According to MACE-MPA-0 (machine-learned potential), orthorhombic Ni2CoCu5Al8 in Amm2 has a cell volume per atom of 12.6 Å³ per atom.
At the PET-OMat-S+D3(BJ) (machine-learned potential) level, an As substitutional on Cu in stannite Cu2ZnSnS4 (1 out of 10) shows a ΔE_sub of 2.61 eV.